First-principles data

- monoclinic ZrSr$_3$Ba$_3$O$_8$ (space group C2/m): HSE06 energy of mixing from Sr6ZrO8 and Ba6ZrO8 in the Fm-3m structure 26.91 meV/atom